First-principles data

crystal	case	functional	magnetic moment per atom [μB/atom]
LaCrAs2	film with its surfaces parallel to the (11-20) planes, around 8 Å in thickness, indices relative to the ordered structure's axes, outermost La exchanged for Y	HSE06 hybrid DFT	0.99